First-principles data

Q: What does HSE06+D3 give for a freestanding sheet of cadmium diiodide (CdI2) in R-3m (3-layer)?
A: The electron affinity is 3.60 eV.

Task: estimate the GGA-PBEsol result for the (001) face of scandium sesquiselenide (Sc2Se3) in Fddd (11.4 Å thick film).
Answer: electron affinity 4.28 eV

Task: estimate the BEEF-vdW result for the (010) surface of La4Bi2AsN2 in C2/m (8.3 Å film).
Answer: electron affinity 3.09 eV

Task: estimate the MS1 result for a freestanding sheet of CuAsO2 in P-1 (2-layer).
Answer: electron affinity 2.91 eV